Computed values

[r2SCAN+rVV10] W-site Nb next to a S-site F in an unsupported 2H-WS2 monolayer (remark: a lower bound, as the guest's own compounds aren't counted; not checked against measurements): neutral-state formation energy ΔH_f (W-rich limit, Nb in equilibrium with bcc Nb and F with F2 gas) = -3.98 eV, neutral-state formation energy ΔH_f (S-rich limit, Nb in equilibrium with bcc Nb and F with F2 gas) = -5.26 eV